Calculated properties

Cu in Im-3m | MACE-MPA-0 (machine-learned potential) | elastic constant C11: 117.5 GPa | elastic constant C12: 131.5 GPa | elastic constant C44: 94.66 GPa
Ti3MoCu4 in R-3m | MACE-MPA-0 (machine-learned potential) | elastic constant C11: 220.5 GPa | elastic constant C12: 126.9 GPa | elastic constant C13: 74.47 GPa | elastic constant C33: 259.3 GPa | elastic constant C44: 18.36 GPa
ScCo2C in P6_222 | SevenNet-0 (machine-learned potential) | elastic constant C11: 184.0 GPa | elastic constant C12: 131.4 GPa | elastic constant C13: 113.9 GPa | elastic constant C33: 186.0 GPa | elastic constant C44: -33.32 GPa
CaTeSe2 in P4mm | BEEF-vdW | elastic constant C11: 92.78 GPa | elastic constant C12: 54.10 GPa | elastic constant C13: 1.07 GPa | elastic constant C33: 65.36 GPa | elastic constant C44: -10.66 GPa